| Crystal | Space group | Case | Method | Remark | Result |
|---|---|---|---|---|---|
| HfZrO4 (HZO) | Pc | complex of a Si substitutional on Hf and a F substitutional on O (Si_Hf–F_O), polar orthorhombic phase, Hf and Zr in alternate (001) planes, charge 0, spin 1/2, on the O site with 2 Hf and 1 Zr at a mean 2.11 Å, about C1 symmetry, nucleus: Si with 3 O at 1.68 to 1.72 Å, part of the defect and with the most spin | PBEsol on HSE06 geometries | this charge is never the stable one; the isotropic part lacks core polarization | isotropic HFCC of ²⁹Si -1543 MHz; anisotropic ²⁹Si hyperfine constant b (A∥ = a + 2b) -51.0 MHz |
| hexagonal La2O3 | P-3m1 | Si on La's site, net spin 1 μB at charge 0 and 0 μB at charge -1, in a metastable form at charge -1 | r2SCAN + one-dimensional multiphonon theory with HSE06 coupling | one charge is never the lowest (negative U); depends on the cell's size; from an extrapolated curve; such values missed their lab check badly, and real capture can be far faster | electron capture cross section by direct multiphonon emission at 300 K for the defect in charge state 0 2.2e-16 cm² |
| vertically stacked bilayer of SnSSe over HfSe2 (SnSSe ordered S-Sn-Se from below) in AbC BcA stacking | - | stacking sequence read from the bottom up, capital letters denote anions, lattice-matched by strain | rev-vdW-DF2 with spin-orbit coupling | not checked against measurements; rough, as the gap is nearly or fully closed | valence-band maximum (VBM) at Γ vs. vacuum above the slab -5.373 eV; proportion of the valence-band-edge state localised in layer 1 from the bottom 100 %; proportion of the valence-band-edge state localised in layer 2 from the bottom 0.00 %; conduction band minimum at M relative to the top vacuum level -5.349 eV; layer 1 character of the conduction-band minimum (bottom layer = 1) 12 %; layer 2 character of the conduction-band minimum (bottom layer = 1) 88 % |
| amorphous oxide with a metal composition of In:Ga:Zn = 5:1:6 | - | Zn atom (bonded to 4 O; 3.80 Å from the defect) at interstitial H (charge -1; as a hydroxyl; nearest metals Zn at 2.4 Å, In at 2.4 Å, Zn at 2.4 Å, In at 2.5 Å and Zn at 2.9 Å) | LAK on r2SCAN geometries | such values missed their lab check; a learned potential made the glass; the structure isn't a minimum in HSE06; it may ionize in a larger cell; metals trap two of the electrons, and in HSE06 such forms are almost never as stable as charge +1 | ⁶⁷Zn quadrupole coupling C_Q (eQV_zz/h) -23.2 MHz |
| monoclinic hafnia | - | complex of a vacancy on the O sublattice and a W substitutional on Hf (V_O–W_Hf), charge 0, spin 1, on the O site with 4 Hf at a mean 2.20 Å, about C1 symmetry, nucleus: Hf with 6 O at 2.02 to 2.24 Å, 3.36 Å from the atom with the most spin | hybrid DFT (HSE06) | hardly checked against measurements for such a metal; the isotropic part lacks core polarization | isotropic component of the ¹⁷⁷Hf hyperfine tensor -11.0 MHz; dipolar ¹⁷⁷Hf hyperfine coupling constant T (A∥ = a_iso + 2T) -0.60 MHz |
| fluorinated wurtzite ZnO(10-10) (F coverage 11.9 nm⁻²) | - | O atom (bonded to C, and to Zn of the surface; accepting an H bond from O) of intact adsorbed acetylacetone (enol), at a coverage of 0.75/nm² | PBEsol ΔSCF on r2SCAN+rVV10 geometries | not checked against measurements; the surface is metastable, as it has a lower form; at best metastable, as a reacted form is lower; a bond of the surface opens | core-level shift (CLS) of O 1s with respect to O bound to C in the free acetylacetone molecule 1.47 eV |
| 2-atom Co cluster on clean cubic bixbyite (Ia-3) In2O3(111) | - | energetically lowest form found, including reactive binding to the surface | HSE06+D3(BJ)//r2SCAN+rVV10 | the same calculation in r2SCAN+rVV10 missed its lab check; it reacts with the surface, and a lower structure may well be missing | Eb = [n E_adatom/slab − E_cluster/slab − (n − 1) E_slab]/n 0.05 eV; mean adsorption energy per atom relative to free atoms (positive = exothermic) 2.72 eV |
| N at the Σ17 (530)[001] STGB in bcc W | - | A = 0.88 nm² per solute | DFT (r2SCAN) | this method missed its lab check | E_seg at the most stable segregation site, relative to an interstitial site in bulk W (negative if bound) -2.59 eV |
| amorphous Ga-Zn oxide (Ga:Zn = 5:1) | - | O atom (bonded to 3 Ga; 2.64 Å from the defect) at interstitial H (charge +1; as a hydroxyl; nearest metals Ga at 2.4 Å, Ga at 2.5 Å, Ga at 2.5 Å, Zn at 3.0 Å and Ga at 3.1 Å) | LAK on r2SCAN geometries | such values missed their lab check; a learned potential made the glass | nuclear quadrupole coupling constant C_Q of ¹⁷O 5.24 MHz |
| the reaction Ta(N(CH3)2)4(NH3)* → Ta(N(CH3)2)3(NH3)* + N(CH3)2* on N-terminated ε-TaN(10-11) | - | - | harmonic transition-state theory on optB88-vdW//rev-vdW-DF2 | the same calculation in rev-vdW-DF2 missed its lab check on barriers | log10 of the forward rate constant in s⁻¹ at 200 °C 11.1; log10 of the forward rate constant in s⁻¹ at 300 °C 11.6; log10 of the forward rate constant in s⁻¹ at 400 °C 12.0; log10 of the site-normalized backward rate constant in s⁻¹ at unit coverages, 300 °C -9.3 |
| S/Al(100) with 6.3 S atoms nm⁻² adsorbed on the originally clean surface | - | reaction S(g) → S(surface), A = 1.27 nm² per surface cell | RPBE//r2SCAN+rVV10 | r2SCAN+rVV10 missed its lab check; a rebuilt layer, which a real surface needn't reach | mean differential reaction energy over the range from zero to this coverage -4.51 eV |
| individual Y atom on a free-standing 1H-MoTe2 monolayer in which O occupies one Te site of the upper Te plane | - | - | HSE06+rVV10 on r2SCAN+rVV10 geometries | the same calculation in r2SCAN+rVV10 missed its lab check; at its deepest site the atom has taken the place of one Mo, which it pushed off | Eb at the lowest-energy site, relative to the free atom (positive = bound) 5.49 eV; ΔE at the most stable site, relative to an adatom on the defect-free sheet -3.48 eV |
| N2H4 adsorbed on Mo(321) precovered with 12.6 NH per nm² | - | 1.11 nm² cell | rev-vdW-DF2 | this method missed its lab check on clean surfaces | adsorption energy E_ads (negative = bound) -1.12 eV; change in adsorption energy relative to the clean surface (positive = weaker binding) 0.76 eV |
| borophosphosilicate glass with a 3:2:14 molar ratio of boron to phosphorus to silicon (model composition Si28B6P4O75) | - | reaction B-O + H2S → B-SH + H-O of one molecule with one B-O bond, arithmetic mean across 3 typical bonds | rev-vdW-DF2 on r2SCAN+rVV10 geometries | the same calculation in r2SCAN+rVV10 missed its lab check on reaction energies; the glass is a bond-switching model; at some sites the attacked bond doesn't fully break | reaction energy relative to the gas-phase molecule and the pristine glass (negative = exothermic) 0.94 eV |
| pristine Pt(111) | - | N atom (in NH2; bonded to 2 H, and to 2 Pt of the surface) of the adsorbed product of the step NH3 → NH2* + H* (NH3 dissociates at a bond to H), at a coverage of 0.94/nm² | r2SCAN+rVV10 | the program warned about the relaxation's electronic state; the product may have lower forms | min. N-H bond distance 1.01 Å; d_max(N–H) 1.02 Å; N–Pt(surf) bond length 2.06 Å; height above the topmost non-hydrogen atom of the adsorbate-free surface 1.6 Å |
| silylated SiO2 (α-cristobalite, (101) face) with 2.4 –OSi(CH₃)₃ and 2.4 residual OH per nm² | - | O atom (in a molecule with no bond to the surface; bonded to 2 H; accepting an H bond from O, donating 2 H bonds to O) of intact adsorbed H2O, at a coverage of 0.61/nm² | r2SCAN ΔSCF on r2SCAN+rVV10 geometries | its lab check passed, but had no case like this; one of several forms of this termination | EB(O 1s) (adsorbate-free surface E_vac = 0, calibrated to one experimental line) 537.71 eV; O 1s CLS relative to the substrate component 0.45 eV; O 1s CLS in the initial-state approximation, relative to the substrate peak -0.26 eV; O 1s XPS shift due to final-state effects, measured from the substrate's own peak 0.71 eV |
| polar orthorhombic (Pca21) Hf0.5Zr0.5O2 with Mg on 6.25% of the cation sites and compensating vacancies on 3.12% of the O sites | - | epitaxial constraint: polar phase (111), biaxial strain -2%, orientation of lowest energy for this phase, 1 SQS, Hf15Zr15Mg2O62 | DFT (r2SCAN) | not checked against measurements | relative energy (polar Pca2_1 film = 0) 0.0 meV per formula unit |
| short-circuited RuO2(100)/Pca2_1-Hf0.5Zr0.5O2(001)/RuO2(100) heterostructure with each electrode terminated by its O plane | - | 8 cation planes thick, ordered alloy, rutile RuO2 strained to fit the film, abrupt single-domain model, polarization counted from cubic fluorite, with 1/2 O removed and 1/2 F added for each outermost cation at its top interface, polarized toward the top interface, at the interface that the polarization points away from | r2SCAN+rVV10 | not checked against measurements; an electrode reconstructed; the film reconstructed here | number of contacts from film O to electrode Ru, normalized by interface area 7.6 per nm²; minimum distance between O in the film and Ru in the electrode 1.82 Å; average O(film)–Ru(electrode) contact distance 1.92 Å; number of contacts from film Hf to electrode O, normalized by interface area 6.3 per nm²; minimum distance between Hf in the film and O in the electrode 2.11 Å; average Hf(film)–O(electrode) contact distance 2.35 Å |
| amorphous InGaZnO4 with 6.9 × 10¹⁴ OH groups/cm² | - | reaction O-SnCl3* + H2O → O-SnCl2(OH)* + HCl (co-reactant's ligand exchange; following O-H* + SnCl4 → O-SnCl3* + HCl; the grafted Sn is bonded to one O and one OH of the surface), lateral cell size 1.16 nm² | rev-vdW-DF2//r2SCAN+rVV10 | not checked against measurements; includes a rearrangement of the surface; one patch of a glass that a learned potential made; other bonds change too | energy of adsorption of the unreacted species (exothermic taken as negative) -0.92 eV |
| cation-codoped polar orthorhombic ZrO2 containing Zn (3.12% of cation sites) and W (3.12% of cation sites) | - | zero stress, one Zr30ZnWO64 SQS supercell, coherent switching path through the t-phase | DFT (r2SCAN) | the same calculation in r2SCAN+rVV10 missed its lab check; real films switch at far lower fields | intrinsic coercive field from max. dE/dP along the path, forward switching 6.0 MV/cm; backward intrinsic coercive field (maximum-slope estimate from the switching path) 8.8 MV/cm |
| SiCl3OH(ads) → SiCl2OH(ads) + Cl(ads) on Mo3Si(110) (Si termination, O precoverage 11.8 nm⁻²) | - | lateral cell area: 1.35 nm² | r2SCAN+rVV10//rev-vdW-DF2 | the same calculation in rev-vdW-DF2 missed its lab check on clean surfaces' barriers; the surface itself rearranges; it may split as it lands; the layer has a lower arrangement that the search missed | reaction barrier measured from the adsorbed reactant 1.26 eV |
| N on O's site near the interface of amorphous SiO2 on amorphous InGaZnO4 | - | 3.0 Å into the amorphous InGaZnO4 from interface 1 | TASK | one site in one model; a metastable level in HSE06; the glass itself may hold the carrier; includes a wider rearrangement of the stack; an unsure charge correction; its depth differs with its charge; the same calculation in HSE06 missed its lab check | +7/+6 CTL referenced to the VBM of amorphous InGaZnO4 0.59 eV; +4/+3 CTL referenced to the VBM of amorphous InGaZnO4 1.90 eV |
| cleavage of the Si-N bond in Si(NH2)2(OH)-NHSiH3 (a Si3N4 model cluster) by aqueous F⁻ | - | associative attack at 1 molar etchant, with 6 more water molecules included explicitly | PBE0-D3(BJ)/SMD//B3LYP-D4 | this method missed its lab check | G(reactant complex) − G(separated reactants) at 25 °C 5.8 kJ mol⁻¹; ΔG of TS1 for Si-F bond formation at 25 °C with respect to the separate reactants 30.6 kJ mol⁻¹; relative Gibbs energy of intermediate 1 (adduct, 25 °C, separated reactants = 0) 21.6 kJ mol⁻¹; Gibbs free energy change from the isolated reactants to the second transition state (hydrogen transfer) at 25 °C 46.4 kJ mol⁻¹; relative Gibbs energy of the adduct INT2 (25 °C, separated reactants as zero) 46.1 kJ mol⁻¹; ΔG of the product complex vs. separated reactants (25 °C) -19.7 kJ mol⁻¹ |
| Bi_1 on monolayer MoSe2 | - | - | HSE06+D3(BJ)//r2SCAN+rVV10 | the same calculation in r2SCAN+rVV10 missed its lab check on metal adatoms | ΔE_ads from the free atom (negative = exothermic) -0.590 eV |
| zinc-blende indium phosphide | F-43m | C interstitial (C_i), charge state +2, free-carrier scattering neglected, defect concentration 1 × 10²⁰ cm⁻³ | PBEsol (partly with r2SCAN force constants) + T-matrix and Boltzmann transport | the same calculation in r2SCAN missed its lab check on dopants that give free carriers; the defect's scattering is probably a little low; from a small supercell, whose images affect the defect strongly | mean phonon scattering rate at 0.5 THz due solely to defect-induced IFC changes 0.73 ns⁻¹; mean phonon scattering rate at 1 THz due solely to defect-induced IFC changes 170 ns⁻¹; mean phonon scattering rate at 1.5 THz due solely to defect-induced IFC changes 64 ns⁻¹; mean phonon scattering rate at 2 THz due solely to defect-induced IFC changes 67 ns⁻¹; mean phonon scattering rate at 3 THz due solely to defect-induced IFC changes 50 ns⁻¹ |
| reaction Ni(acac)2* → Ni(acac)* + acac* on Al-terminated Ni2Al3(10-11) | - | acac: acetylacetonate | r2SCAN+rVV10//rev-vdW-DF2 | this method puts whole depositions too far uphill | reaction energy with each species adsorbed separately -1.44 eV |
| solid Fe(C9H10BN6)2 (C9H10BN6 has SMILES c1cnn([BH-](n2cccn2)n2cccn2)c1) | - | P42/ncm molecular crystal with 4 formula units in the primitive unit cell | rev-vdW-DF2 | this method missed its lab check on differences between like compounds; probably too high, as the crystal has no thermal expansion or disorder | entropy change from crystal to vapour at 298 K and a pressure of 1 bar 219 J/(mol K) |
| cation-codoped polar orthorhombic HfO2 containing Mg (3.12% of cation sites) and Mo (3.12% of cation sites) | - | unstressed, one Hf30MgMoO64 special quasi-random structure, single-domain, long axis labelled 1, positive 3 along the polarization relative to the fluorite parent phase | r2SCAN+rVV10 | not checked against measurements | elastic tensor component C11 375 GPa; elastic tensor component C22 401 GPa; elastic tensor component C33 393 GPa; elastic tensor component C23 128 GPa; elastic tensor component C13 106 GPa; elastic tensor component C12 142 GPa |
| amorphous InGaZn4O7 with an amorphous HfO2 overlayer | - | O atom (bonded to 1 H at 1.00 Å, 2 Zn at 2.04 to 2.05 Å and 1 In at 2.14 Å; bonded to the added H; 2.2 Å into the amorphous InGaZn4O7 from the interface) at an O vacancy with added 2 H (charge +4; 2.0 Å into the amorphous InGaZn4O7 from the interface) in a stack | r2SCAN ΔSCF on HSE06 geometries | atoms' shifts narrowly missed their lab check; one small model of the interface; includes a wider rearrangement of the stack; the passivant doesn't stay bonded at the defect | core-level shift (CLS) of O 1s from its mean binding energy inside the pristine (defect-free) amorphous InGaZn4O7 2.00 eV |
| Ga vacancy near the interface between Al2O3 and Ga-terminated GaAs(001) | - | interface 1, upper (001) surface of GaAs, cation-terminated, adjoining Al2O3: site 6.1 Å within GaAs, bonded to 4 As | hybrid DFT (HSE06) | one site in one model; not converged with the cell's size; this method missed its lab check | E(-2/-3) − EV, with EV of GaAs 0.69 eV; EC − Et (-2/-3, GaAs) 0.56 eV; -2/-3 CTL referenced to the VBM of amorphous Al2O3 3.43 eV; E_CBM(a-Al2O3) − ε(-2/-3) 2.01 eV |
| amorphous oxide with a metal composition of In:Ga:Zn = 2:3:1 | - | In atom (bonded to 6 O; 3.65 Å from the defect) at interstitial H (charge -1; as a hydroxyl; nearest metals Ga at 2.3 Å, Ga at 2.3 Å, Ga at 2.7 Å, In at 2.8 Å and In at 2.9 Å) | DFT (r2SCAN) | such values missed their lab check, which had only other elements; a learned potential made the glass; metals trap two of the electrons, and in HSE06 such forms are almost never as stable as charge +1 | nuclear quadrupole interaction constant C_Q(¹¹⁵In) 192 MHz; ηQ 0.88 |
| amorphous Nb2O5 | - | reaction Nb-O + HF → Nb-F + H-O of one molecule with one Nb-O bond, at one 3.99 Å bond picked for a low transition state, with the attacked Nb bonded to 6 O, and the leaving O to 2 Nb at angles of 55° and 167° to the bond | r2SCAN+rVV10 | a learned potential made the glass; the molecule falls apart with no barrier; the attacked bond doesn't fully break | computed Γ-point band gap of the product supercell 3.10 eV |